{"compound": "AsP (11-20)", "space_group": "R3m, rhombohedral", "system": "16.3 Å slab", "method": "GGA-PBEsol", "surface energy σ [J/m²]": 0.74}
{"compound": "Sb4AsPS4 (010)", "space_group": "Cm, monoclinic", "system": "3.9 Å slab", "method": "GGA-PBEsol", "surface energy σ [J/m²]": 0.34}